PBE+D3(BJ) predicts that an ultrathin sheet of MoWTe$_4$ (Pmn2$_1$) (number of layers: 1) has a density of states within about 0.2 eV of the Fermi level of 0.195 states/eV per atom.